Simulation summary

TiS2, sheet
functional: HSEsol
calculated smallest direct gap: 1.116 eV

HfSe2, sheet
functional: DFT (r2SCAN)
electron affinity χ: 4.90 eV